At the DFT-HSE06 level, the rhombohedral Li5NCl2 (11-20) surface [R-3m, #166] (5.4-Å-thick slab) shows a computed E_gap of 2.41 eV.